Simulation summary

optB88-vdW gives As2SnSe5 [P1] a volume of 31 Å³ per atom. LDA gives tetragonal Al$_2$Zn$_2$Ba [P4/mmm] a volume of 21 Å³ per atom. r2SCAN+D3(BJ) predicts that LiYI4 [P2/m] has a volume of 37 Å³ per atom. HSE gives tetragonal HfInPd$_2$ [P4/mmm] a volume of 18 Å³ per atom.